crystal; system; method; remark; dissociation energy at 0 K [eV]
SiBr⁺ formation from gaseous SiOBr⁺ by neutral loss of O; -; ωB97M-V//ωB97X-D3(BJ); not checked against measurements; 3.62
the gas-phase dissociation SiMe2Cl⁺ → SiMe2 + Cl⁺; -; ωB97M-V//ωB97X-D3(BJ); not checked against measurements; 10.11
gas-phase dissociation MoO2Cl2(NHMe2)⁺ (in loosely held pieces) → MoO2Cl2⁺ + HNMe2; -; ωB97M-V//ωB97X-D3(BJ); not checked against measurements; 4.00
SiHBr2⁺ formation from gaseous SiHFBr2⁺ by neutral loss of F; -; ωB97M-V//ωB97X-D3(BJ); not checked against measurements; 3.50
gas-phase dissociation GaCl(OiPr)⁻ → Ga(OiPr) + Cl⁻; -; ωB97M-V//ωB97X-D3(BJ); not checked against measurements; 1.29
the gas-phase dissociation PH2⁺ → PH⁺ + H; -; ωB97M-V//ωB97X-D3(BJ); not checked against measurements; 3.59
gas-phase dissociation B(CH2tBu)Cl2⁺ → BCl2⁺ + CH2tBu; -; ωB97M-V//ωB97X-D3(BJ); not checked against measurements; 1.82
F⁻ + C2F2 dissociation channel of isolated C2F3⁻; parent molecule: trifluorovinyl radical; ωB97M-V//ωB97X-D3(BJ); not checked against measurements; 2.26
splitting of the free ReI⁺ molecular ion into a singly charged rhenium cation and a neutral iodine atom; -; ωB97M-V//ωB97X-D3(BJ); "not checked against measurements; includes a large, rough spin-orbit shift"; 2.17
gas-phase dissociation TiCp2⁺ → TiCp + Cp⁺; -; ωB97M-V//ωB97X-D3(BJ); "not checked against measurements; a ground state's spin is unsure"; 7.35
gas-phase dissociation AlH(OtBu)⁺ (rearranged) → Al(OtBu) + H⁺; -; ωB97M-V//ωB97X-D3(BJ); not checked against measurements; 8.27
TiCl2(OAc) + Cl⁺ dissociation channel of isolated TiCl3(OAc)⁺; -; ωB97M-V//ωB97X-D3(BJ); not checked against measurements; 5.80
the gas-phase dissociation CH2FCH2F⁻ (in loosely held pieces) → CH2FCH2 + F⁻; parent molecule: 1,2-difluoroethane; ωB97M-V//ωB97X-D3(BJ); "not checked against measurements; the ion is at best metastable; a dipole-bound anion wouldn't show in this basis"; 0.72
gas-phase dissociation Si(NH2)(NMe2)3⁺ → Si(NH2)(NMe2)2⁺ + NMe2; -; ωB97M-V//ωB97X-D3(BJ); not checked against measurements; 1.96
gas-phase dissociation [(LiCl)2]⁺ → LiCl⁺ + LiCl; -; ωB97M-V//ωB97X-D3(BJ); not checked against measurements; 2.40
the gas-phase dissociation VCl3I⁺ → VCl2I + Cl⁺; -; ωB97M-V//ωB97X-D3(BJ); "not checked against measurements; unsure, as CCSD(T) disagrees"; 6.61